Computed values

According to PBE+D3(BJ), Pt3Se4Te2 (P-3m1, #164) (P-3m1 ordering, 67% unlike pairs) has a volume of 21 Å³ per atom.

According to PBE+D3(BJ), VMoSe4 (P21/m) has a mean distance from the V site to its 8 nearest neighbours of 2.678 Å.

At the PBEsol level, SnO2 (C2, #5) (remark: doubtful) shows a hole mass (harmonic mean over directions) of 6.155 m_e.

According to PBE, LaAlO3 (I4/mcm, #140) ((001) biaxial strain, ε = +2%) has a strain normal to the (001) plane of -1.457 %.

At the PBEsol level, Cu3In2AlO6 (P-3m1, #164) ((10-10) biaxial strain, ε∥ = +1%, ε⊥ = 0) (remark: doubtful) shows a hole mass (harmonic mean over directions) of 2.342 m_e.

At the PBE level, Hf3Zr3WN7 (I4mm, #107) shows a volume of 12 Å³ per atom.

At the SevenNet-l3i5 (machine-learned potential) level, Li2Zn2GaSb (Pm, #6) ((001) biaxial strain, ε = -1.2%) shows an energy relative to the unstrained cell of 1.354 meV/atom and a mean in-plane stress, positive in tension of -0.971 GPa.

According to PBEsol, MgCdZn2O4 (Pm, #6) has a volume of 13 Å³ per atom.